At the hybrid DFT (HSE06) level, the (010) facet of ScNbO4 (scandium niobate) (C2/c) (15.7 Å thick) (remark: doubtful: the cells may differ in a second way, such as a distortion that only some of them made, so their differences needn't come from the stated change) shows a conduction band minimum below the vacuum level of 2.79 eV.
According to DFT (r2SCAN), the (110) facet of O8SrV3 (C2/m) (14.0 Å thick) has a conduction band minimum below the vacuum level of 4.69 eV.
At the DFT (LDA) level, the (100) facet of BiO8V2Y (I-4m2) (10.8 Å thick) shows a conduction band minimum below the vacuum level of 4.80 eV.
According to DFT (LDA), a two-dimensional structure of BrH3O (remark: doubtful) has a conduction band minimum below the vacuum level of 2.72 eV.
According to DFT (LDA), the (110) facet of Al2GaP3 (C2221) (15.5 Å thick) has a conduction band minimum below the vacuum level of 4.81 eV.
At the rev-vdW-DF2 level, a two-dimensional structure of Hf4S10Sn (C2/m) (1 layer thick) shows a conduction band minimum below the vacuum level of 5.64 eV.
According to HSE06+D3, a two-dimensional structure of S5SeSn3 (P31m) (1 layer thick) (remark: doubtful) has a conduction band minimum below the vacuum level of 4.85 eV.
At the HSEsol level, a neutral Te-site vacancy in a sheet of AlGeTe3 (40-atom host supercell) shows a conduction band minimum below the vacuum level of 4.04 eV.
According to rSCAN, the (100) facet of H2INa3 (Immm) (8.6 Å thick) has a conduction band minimum below the vacuum level of 1.12 eV.
At the DFT (LDA) level, a neutral F-site vacancy (site 5 of 6) in a sheet of CaF12Sb2 (30-atom host supercell) (remark: doubtful) shows a conduction band minimum below the vacuum level of 7.47 eV.
According to DFT (r2SCAN), the (100) surface of SnGe4Si (I-4m2) (4.1 Å film, hydrogen-capped) has a conduction band minimum below the vacuum level of 3.16 eV.
At the hybrid DFT (HSE06) level, the (001) facet of ordered NaBr0.2I0.8 (I4/mmm) (15.8 Å thick) shows a conduction band minimum below the vacuum level of 1.94 eV.
At the HISS level, a sheet of ZrSn4S10 shows a conduction band minimum below the vacuum level of 5.54 eV.
At the DFT-PBEsol level, the (010) facet of ordered Ga0.6Al0.4As0.8Sb0.2 (Cm) (8.2 Å thick) shows a conduction band minimum below the vacuum level of 4.16 eV.
At the SOGGA level, the (10-10) facet of CaPb2Te3 (P-3m1) (11.8 Å thick) shows a conduction band minimum below the vacuum level of 3.96 eV.
According to DFT-PBEsol, the (110) facet of Cs2F6GaRb (Fm-3m) (12.9 Å thick) has a conduction band minimum below the vacuum level of 1.62 eV.
According to BEEF-vdW, the (100) facet of MgS2SeZn2 (Imm2) (5.8 Å thick) has a conduction band minimum below the vacuum level of 3.80 eV.
At the DFT (r2SCAN) level, the (010) facet of Hg3Se2Te (Cc) (6.7 Å thick) shows a conduction band minimum below the vacuum level of 4.35 eV.
At the DFT (r2SCAN) level, the (100) facet of N2OZr2 (C2/m) (9.5 Å thick) shows a conduction band minimum below the vacuum level of 2.54 eV.
At the HISS level, the (001) surface of InBr2 (Pnna) (10.3 Å film) shows a conduction band minimum below the vacuum level of 3.37 eV.
According to hybrid DFT (HSE06), the (100) facet of Br3ClGeRb2 (Immm) (10.3 Å thick) has a conduction band minimum below the vacuum level of 2.96 eV.
According to r²SCAN-L, the (010) facet of Cs2F4H2Si (C2/m) (8.8 Å thick) has a conduction band minimum below the vacuum level of 1.47 eV.
According to rSCAN, the (0001) surface of YBiO3 (R-3) (9.8 Å film) has a conduction band minimum below the vacuum level of 3.32 eV.
According to DFT-PBEsol, a neutral Br-site vacancy in a sheet of ScOBr (scandium oxybromide) (24-atom host supercell) (remark: doubtful) has a conduction band minimum below the vacuum level of 3.92 eV.